orthorhombic Gd1 Ge2 Mn1 O7 [Cmme] by r2SCAN+U => isochoric specific heat at 298 K 0.428 J/(g K)
monoclinic Bi1 Se2 [C2/m], conduction-band electrons by r2SCAN + SOC (remark: The undoped crystal's own electrons and holes change the coefficient by 10 μV/K or more up to 10¹⁹ per cm³ at 900 K, and the second set's often at heavier doping and lower temperature too. Those values hang on the gap, and on giving electrons and holes the same relaxation time. r2SCAN usually makes a gap too narrow. HSE06 gives these bands a gap of 0.99 eV) => highest power factor over relaxation time (with a coefficient of at least 100 microvolt per K, 300 K) 7.6 ×10¹⁰ W/(m K² s)
tetragonal Hg1 Mg1 P4 Sn2 [I-4] by r2SCAN+rVV10 => highest phonon frequency 380 cm-1, highest longitudinal phonon frequency at gamma 380 cm-1, mean phonon frequency 213 cm-1, Debye temperature of the mean phonon frequency 409 K, widest phonon gap 58 cm-1, zero point energy 39.6 meV/atom
monoclinic O6 Ti2 Zr1 [Cm], temp. 300 K by r2SCAN => lattice thermal conductivity 2.4 W/(m K), isotopically pure lattice thermal conductivity 2.4 W/(m K), lattice thermal conductivity in 100 nm grains 2.2 W/(m K), lattice thermal diffusivity 0.91 mm²/s, isochoric heat capacity 2.66 MJ/(m³ K), heat capacity weighted anharmonic linewidth percent of frequency 6.9